{"formula": "Cu4In2Al2S6TeSe", "sg": "P1", "xc": "hybrid DFT (HSE06)", "excess enthalpy over a mechanical mixture of P1 Cu₂InAlS₃Se and P1 Cu₂InAlS₃Te [meV atom⁻¹]": 2.914}